DFT results

formula, symmetry, case, theory, remark, result
Hf4S7Se, P3m1, -, SevenNet-l3i5+D3(BJ) (machine-learned potential), without LO-TO splitting, highest-frequency Γ mode without LO–TO splitting 353 cm^-1
HfZrO4, Pc, -1.5% biaxial strain in the (001) plane, DFT (PBE), -, computed band-gap energy 4.10 eV
O6Pb2SnTi, Amm2, -, LAK, -, computed Eg^dir 2.944 eV
rhombohedral Cr2Se3, -, +1.2% biaxial strain parallel to (0001), DFT (PBE), -, strain perpendicular to the (0001) plane -1.016 %
CoGePd3Si3, Pm, -, DFT (PBE), -, mean density of states in a window of roughly ±0.2 eV centred on EF 0.300 states/eV per atom
AlAs3BGa, P3m1, +0.8% biaxial strain parallel to (0001), DFT-LDA, -, "elastic strain energy 1.381 meV/atom; average in-plane normal stress (+ tensile, − compressive) 1.431 GPa"
Co5IrTa2, Amm2, -3.6% biaxial strain parallel to (010), DFT (PBEsol), -, distance from tantalum to the furthest atom in its first coordination sphere 2.710 angstrom; strain perpendicular to the (010) plane 3.803 %
CaCuF7Fe, C2/c, -, PBE+U, -, cell volume per atom 13.8 Å3/atom